formula & space group & system & functional & remark & result \\
\hline
Cu₂InAlSe₄ & I4̄2m, no. 121 & point defect Sn_{In} & r2SCAN with HSE06 band edges & - & (+/0) defect level above the top of the valence band 0.82 eV; (+/0) defect level below the bottom of the conduction band 0.36 eV \\
PrNi₂In(100) slab & Pmma, no. 51 & Ni termination above PrNiIn & r²SCAN & - & work function φ 3.87 eV \\
YV₀.₅Al₀.₅O₃ & Pnma, no. 62 & random solid solution & r2SCAN+U & - & volume 10.8 Å^3/atom \\
B2 NiGa(111) slab & Pm3̄m, no. 221 & half a plane of Ni termination above Ga & r²SCAN & - & surface energy 1.42 J/m2 \\
ordered Hf₀.₅Zr₀.₅O₂ & Cmmm, no. 65 & point defect W_{Zr} & HSE06 & - & (2+/+) defect level above the top of the valence band 2.86 eV; (2+/+) defect level below the bottom of the conduction band 2.45 eV; (+/0) defect level above the top of the valence band 3.45 eV; (+/0) defect level below the bottom of the conduction band 1.86 eV; (0/-) defect level above the top of the valence band 3.99 eV; (0/-) defect level below the bottom of the conduction band 1.32 eV \\
Y4Ni6Al23 & C2/m & (20-1) surface, ending in Al over Al and Al & r²SCAN & - & work function φ 4.19 eV \\
BeSiAsP(001) slab & I2₁2₁2₁, no. 24 & half a plane of As termination above BeSi, from the bulk band edges & HSE06 & - & ionisation energy 6.02 eV \\
Ba₅Fe₄S₁₁(100) slab & Pmn2₁, no. 31 & S termination above Ba and BaS & r2SCAN+rVV10 & - & outward displacement of the outermost S atoms relative to the slab centre -0.16 Å \\
AgAlTe₀.₂₀₈S₁.₇₉₂ & I4̄2d, no. 122 & random solid solution & r2SCAN+rVV10 & - & enthalpy of mixing 15.9 meV atom⁻¹; solid-solution interaction parameter W 0.341 eV per shared site; crystal density 4.17 g/cm3; relative volume deviation from Vegard's law -0.2 % \\
CrCoP & Pnma & (210) surface, ending in P over Cr & r²SCAN & - & work function φ 4.65 eV \\
AgGaSiS₄ & I4̄, no. 82 & point defect Ag_{Ga} & r2SCAN with HSE06 band edges & - & (-/2-) defect level above the top of the valence band 1.62 eV; (-/2-) defect level below the bottom of the conduction band 1.94 eV \\
Nb5MoSn2 & P-4m2 & (101) surface, ending in 2 Sn over 2 Nb and, on the other side, ending in NbMo over 2 Nb & r²SCAN & - & mean specific surface energy 2.23 J/m2; mean tensile surface stress averaged over in-plane directions 3.0 N/m \\
ZrGeTe₄ & Cmc2₁, no. 36 & point defect I_{Te}, 4a site (0, 0.22, 0.42), most favorable growth conditions for the defect & r2SCAN+rVV10 with HSE06 band edges & - & formation energy E_f of the defect with charge +1 for a Fermi level at the top of the valence band 0.65 eV; formation energy E_f of the defect with charge 0 for a Fermi level at the top of the valence band 1.37 eV \\
In₂O(PO₄) & P1̄, no. 2 & (011̄) slab, O termination above O and In, from the bulk band edges & r²SCAN & - & electron affinity 4.68 eV \\
Y₃Ga₅O₁₂ garnet & - & point defect Ga_{Y} & r2SCAN with HSE06 band edges & further charges may be stable & (+/0) defect level above the top of the valence band 1.17 eV; (+/0) defect level below the bottom of the conduction band 4.18 eV; (0/2-) defect level above the top of the valence band 4.71 eV; (0/2-) defect level below the bottom of the conduction band 0.64 eV \\
C14 TiZn2 & P63/mmc & (10-11) surface, ending in half a plane of Zn over 2 Zn & r²SCAN & - & μ_loc (topmost Ti atoms) 1.17 Bohr magnetons \\
Ni2GaO4 & Fd-3m & (100) surface, ending in half a plane of Ga over Ni2O4 & r²SCAN & - & μ_loc (topmost Ni atoms) 1.08 Bohr magnetons \\
Ba3P2O & Pbam & (010) surface, ending in Ba over O & r2SCAN+rVV10 & The ionisation energy lies outside the usual range, so it may be wrong & surface energy 0.69 J/m2 \\
Co2P-type MnFeP(001) slab & - & Mn termination above P & r²SCAN & - & work function φ 4.22 eV \\
TlCu₄Se₃(001) slab & P4/mmm, no. 123 & half a plane of Tl termination above Se & r²SCAN & - & isotropic surface stress f (tensile positive) 0.0 N/m \\
Sr6YAl(BO3)6 & R-3 & Mg on Al's site, in the growth that favours it most & r2SCAN with HSE06 band edges & further charges may be stable & formation energy E_f of the defect with charge 0 for a Fermi level at the top of the valence band 0.82 eV; formation energy E_f of the defect with charge -1 for a Fermi level at the top of the valence band 2.25 eV \\
spinel Mg₂GeO₄ & - & point defect Oᵢ, under the most favorable growth conditions for the defect & r2SCAN with HSE06 band edges & further charges may be stable & formation energy E_f of the defect with charge +1 for a Fermi level at the top of the valence band 2.67 eV; formation energy E_f of the defect with charge 0 for a Fermi level at the top of the valence band 3.99 eV; formation energy E_f of the defect with charge -1 for a Fermi level at the top of the valence band 8.32 eV; formation energy E_f of the defect with charge -2 for a Fermi level at the top of the valence band 12.48 eV \\
Ba₂CoF₆(102) slab & I4/mmm, no. 139 & half a plane of F termination above Ba, from the bulk band edges & HSE06 & - & electron affinity 1.65 eV \\
ZnInGaO₄ & R3m, no. 160 & point defect Mgᵢ, under the most favorable growth conditions for the defect & r2SCAN with HSE06 band edges & further charges may be stable & formation energy E_f of the defect with charge +2 for a Fermi level at the top of the valence band -3.08 eV; formation energy E_f of the defect with charge +1 for a Fermi level at the top of the valence band -0.18 eV; formation energy E_f of the defect with charge 0 for a Fermi level at the top of the valence band 2.80 eV \\